Simulation summary

* am-InGaZnO4, Ga atom (bonded to 5 O; 3.66 Å from the defect) at interstitial H (charge +1; as a hydroxyl; nearest metals Ga at 2.3 Å, Zn at 2.6 Å, In at 2.8 Å, In at 2.9 Å and In at 3.0 Å): HSE06 on r2SCAN geometries (remark: such values missed their lab check; a learned potential made the glass; includes a lasting rearrangement of the glass) nuclear quadrupole coupling constant C_Q of ⁷¹Ga 5.9 MHz